Computed values

GGA-PBEsol predicts that diffusion of the interstitial H along the (103)[010] symmetric tilt grain boundary in C11b MoSi2 (remark: not checked against measurements) has a segregation energy of the defect from the MoSi2 lattice interior (negative = trapped at the boundary) of 0.04 eV.
RPBE+D4 predicts that diffusion of the Si self-interstitial along the coincidence interface of tetragonal MoSi2(110) with two sheets of graphene (matched at 4:13 surface cells, rotated by 13.9°, graphene strained by 2.1% and 1.8%) (remark: the same calculation in r2SCAN missed its lab check; an idealized interface; its electronic state is unsure; its dispersion energy is unsure) has a segregation energy of the defect from the MoSi2 lattice interior (negative = trapped at the boundary) of -4.01 eV.